Mn$_{3}$Ni$_{3}$Sn$_{2}$ in P4mm | PET-OMat-S (machine-learned potential) | formation energy -0.04 eV per atom